An O atom (bonded to 1 In, 1 Ga and 2 Zn; 2.94 Å from the defect) at an O vacancy (charge 0; the missing O was bonded to 1 In, 1 Ga and 2 Zn; nearest metals Ga at 1.5 Å, In at 1.9 Å, Zn at 2.4 Å, Zn at 2.5 Å and Zn at 3.6 Å) in amorphous InGaZnO4 of low density (5.24 g/cm³) was studied in r2SCAN meta-GGA (remark: not checked against measurements; a learned potential made the glass; with the core hole its sign may differ), where its initial-state O 1s core-level binding energy shift relative to the O average in the defect-free film equals 0.28 eV and its initial-state oxygen 1s core-electron binding energy minus that of the same atom without the defect equals 0.23 eV.